Calculated properties

Q: What does GGA-PBEsol give for intergranular hydrogen diffusion along the Σ3(111)[1-10] symmetrical tilt boundary in fcc copper (remark: the same calculation in r2SCAN missed its lab check)?
A: The energy of substitutional H relative to the lowest-energy H configuration there is 1.02 eV and the interstitial H energy relative to the most stable H site there is 0.00 eV.